First-principles data

When the Sn_Hf–Va_Hf center in monoclinic hafnium dioxide is calculated with r²SCAN (remark: the host may rearrange around Sn_Hf–v_Hf(-1); the host may rearrange around Sn_Hf–v_Hf(-2); Sn_Hf–v_Hf can rearrange into a lower defect), the (-1/-2) double acceptor level above the valence band is 1.22 eV.

We ran HSE on a Mg_Sc center in ordered Sc0.25Ga0.75N (space group Cm) (remark: further charges may be stable) and found that its (+3/0) transition level above the valence band is 0.26 eV, its (+3/0) transition level below the conduction band is 3.13 eV, its acceptor ionization energy (0/-1) is 0.58 eV and its (0/-1) acceptor level below the conduction band is 2.81 eV.